{"formula": "RuIr5Ta2Si4", "sg": "I4/mmm", "xc": "HSE", "formation energy [eV/atom]": -0.77}
{"formula": "1T-MnTe2", "xc": "HSE", "remark": "doubtful: it includes the strain energy of another functional's geometry", "formation energy [eV/atom]": -0.30, "measured": "MnTe2 (Pa-3): formation enthalpy -30 kcal/mol, or -0.434 eV/atom (298 K)"}
{"formula": "GaSCl", "sg": "R3m", "xc": "RPA@r2SCAN", "formation energy [eV/atom]": -1.13}
{"formula": "C24H15F6O8AsS8", "sg": "P-1", "xc": "rVV10", "formation energy [eV/atom]": -0.48}
{"formula": "Nb2VSe4Te2", "sg": "P3m1", "xc": "rev-vdW-DF2", "formation energy [eV/atom]": -0.66}
{"formula": "double perovskite Ba2FeMoO6", "sg": "Fm-3m", "xc": "r²SCAN", "formation energy [eV/atom]": -2.63}
{"formula": "Mg5PbSe4Te2", "sg": "P3m1", "xc": "rSCAN", "remark": "doubtful: it includes the strain energy of another functional's geometry", "formation energy [eV/atom]": -1.14}
{"formula": "Ni5Si", "sg": "P-62m", "xc": "AM05", "remark": "doubtful: it includes the strain energy of another functional's geometry", "formation energy [eV/atom]": -0.36}
{"formula": "Ni7Ag", "sg": "R-3m", "xc": "GGA-PBEsol", "formation energy [eV/atom]": 0.12}
{"formula": "TaK2Br6", "sg": "Fm-3m", "xc": "LDA", "formation energy [eV/atom]": -1.56}
{"formula": "ordered Mg0.375Hg0.125Zn0.5S", "sg": "P3m1", "xc": "SevenNet-l3i5 (machine-learned potential)", "formation energy [eV/atom]": -0.93}
{"formula": "Pb3Pd2Hf3", "sg": "P-62m", "xc": "HSE", "formation energy [eV/atom]": -0.35}
{"formula": "Ti4EuBa3O10", "sg": "I4/mmm", "xc": "GGA-PBEsol", "formation energy [eV/atom]": -2.98}
{"formula": "Ru7Si2O12", "sg": "C2/c", "xc": "LDA", "formation energy [eV/atom]": -1.23}
{"formula": "SrZn2YTe4", "sg": "P2/m", "xc": "GGA-PBEsol", "formation energy [eV/atom]": -0.78}
{"formula": "VWMo2Se8", "sg": "Imm2", "xc": "PET-MAD-S 1.6 (machine-learned potential)", "remark": "doubtful: it includes the strain energy of another functional's geometry", "formation energy [eV/atom]": -0.73}